First-principles data

Calculations on a (112̄0)-oriented surface of metallic silver (R3̄m, no. 166) (film 7.1 angstroms in thickness) with PET-OMAD-S (machine-learned potential) yield a specific surface energy of 1.2 J m⁻². In the lab, Ag (Fm-3m) shows a mean surface energy of 1.13 J/m².
With HSE06, we obtain for 4H-carborundum (P6₃mc, no. 186) a computed largest eigenvalue gap in the neighborhood of the Fermi level of 3.188 eV and a computed HOMO-LUMO energy gap ΔEHL of 3.188 eV. As measured, SiC (P63mc) has a band gap of 3.25 eV (4H, 300 K).
With HSE06@PBE, we obtain for a (110)-oriented surface of ordered Cs₀.₅K₀.₅F (P4/mmm, no. 123) (film 11.7 angstroms in thickness) a computed direct gap Eg,dir of 6.277 eV.
Calculations on a neutral native Al interstitial in ordered Ga₀.₂Al₀.₈As (Cm, no. 8) (cell size N_atoms = 30) with HSE06 yield a computed largest eigenvalue gap in the neighborhood of the Fermi level of 0.684 eV and a computed HOMO-LUMO energy gap ΔEHL of 0.000 eV.